{"formula": "K₃TlF₆", "sg": "No. 14", "xc": "HSE06 hybrid DFT", "calculated least direct gap [eV]": 5.94}
{"formula": "Te₈Se", "sg": "No. 5", "case": "temperature: 300, bands: hse06, carriers: holes, doping: 19", "xc": "AMSET without the carriers' screening of phonons (r2SCAN's bands fitted to HSE06's, with spin-orbit coupling)", "share of polar phonons in the pure crystal's scattering of holes at 300 K [%]": 56, "rate at which polar phonons scatter holes in the pure crystal at 300 K [per ps]": 20.0, "conductivity with 10¹⁹ holes per cm³ at 300 K by AMSET [S/cm]": 186, "Seebeck coefficient with 10¹⁹ holes per cm³ at 300 K by AMSET [μV/K]": 237}
{"formula": "V2W2O11", "sg": "P-1", "xc": "r2SCAN meta-GGA", "density [g/cm³]": 5.51, "energy above competing phases [meV/atom]": 21, "cohesive energy [eV/atom]": 6.14}
{"formula": "CoAlSi", "sg": "Pnma", "xc": "r2SCAN meta-GGA", "bulk modulus [GPa]": 167}
{"formula": "MnAlSi", "sg": "No. 123", "xc": "DD-r2SCANH", "excess of the least direct gap over the band gap by DD-r2SCANH [eV]": 0.44}
{"formula": "Be₂AlF₇", "sg": "No. 148", "xc": "r2SCAN meta-GGA", "volume [Å³/atom]": 12.6}
{"formula": "smirnite (Bi₂O₂(TeO₃))", "case": "(100) surface plane", "xc": "r2SCAN+rVV10", "surface energy [J/m2]": 0.31}
{"formula": "K₂CdSnTeSeS₂", "sg": "No. 1", "xc": "r2SCANh", "static dielectric constant": 9.3}